{"formula": "rhombohedral pentacopper silicide", "sg": "R32, #155", "xc": "r²SCAN", "density [g/cm³]": 8.314, "mean distance to the nearest neighbour [Å]": 2.526, "lattice constant a [Å]": 4.394, "lattice constant c [Å]": 12.39, "mean distance from the Si site to its 12 nearest neighbours [Å]": 2.532, "expt.": "Cu5Si (cubic, P4332): density 7.9 g/cm³"}